Computed values

Q: What does r²SCAN give for CsKCdF4 in I4mm?
A: The volume per atom is 19.7 A^3/atom.

Q: What does r²SCAN give for Rh3Pt2Cu in C2/m?
A: The volume per atom is 14.0 A^3/atom.

Task: estimate the r²SCAN result for Ca7V3N9 in P21/m.
Answer: volume per atom 14.1 A^3/atom

Q: What does r²SCAN give for CuCoHfS4 in Imma, No. 74?
A: The volume per atom is 17.7 A^3/atom.

Task: estimate the r²SCAN+rVV10 result for C20H22N4O6 in P-1, No. 2.
Answer: volume per atom 9.0 A^3/atom

Task: estimate the r²SCAN result for Li2PdTeO6 in R3, No. 146.
Answer: volume per atom 10.8 A^3/atom

Task: estimate the r²SCAN result for Zr4FeCu3 in P4/mmm, No. 123.
Answer: volume per atom 17.2 A^3/atom

Q: What does r²SCAN give for LaMoGe3 in P6_3/mmc, No. 194?
A: The volume per atom is 19.9 A^3/atom.

Q: What does r²SCAN+U+rVV10 give for K3HgMn2Cl9 in P-3m1, No. 164?
A: The volume per atom is 26.1 A^3/atom.

Q: What does r²SCAN give for Cu2AgAu3 in P4/mmm, No. 123?
A: The volume per atom is 15.5 A^3/atom.

Task: estimate the r²SCAN result for BaC6 in P63/mmc.
Answer: volume per atom 12.2 A^3/atom

Q: What does r²SCAN give for Sr2PtGa7 in P-4m2?
A: The volume per atom is 20.4 A^3/atom.

Q: What does r²SCAN+rVV10 give for C16H12F4N2 in P2_1/c, No. 14?
A: The volume per atom is 9.5 A^3/atom.

Task: estimate the r²SCAN+rVV10 result for Ba2In2Sb3 in C2/m.
Answer: volume per atom 35.5 A^3/atom

Task: estimate the r²SCAN result for Rh2B in Fdd2, No. 43.
Answer: volume per atom 11.8 A^3/atom

Task: estimate the r²SCAN result for La2Ir3PtAs4 in P-4m2, No. 115.
Answer: volume per atom 19.0 A^3/atom

Q: What does r²SCAN+rVV10 give for In(NH3)2F3 in C2/m, No. 12?
A: The volume per atom is 9.2 A^3/atom.

Task: estimate the r²SCAN+U result for Li3FeAl2O6 in C2/m, No. 12.
Answer: volume per atom 8.4 A^3/atom

Q: What does r²SCAN give for Cr2Ni3Pt3 in Pmmm, No. 47?
A: The volume per atom is 13.1 A^3/atom.

Q: What does r²SCAN+rVV10 give for K2NaAg2Cl7 in I4/mmm, No. 139?
A: The volume per atom is 26.2 A^3/atom.

Q: What does r²SCAN+rVV10 give for Na2TlGa3I6 in C2/m, No. 12?
A: The volume per atom is 35.5 A^3/atom.

Q: What does r²SCAN give for Sc4Hf3TaN8 in R-3m, No. 166?
A: The volume per atom is 11.3 A^3/atom.

Q: What does r²SCAN give for Ca3Pt2Zn9 in Immm, No. 71?
A: The volume per atom is 17.9 A^3/atom.

Q: What does r²SCAN give for Th2CmO6 in P-3m1, No. 164?
A: The volume per atom is 14.2 A^3/atom.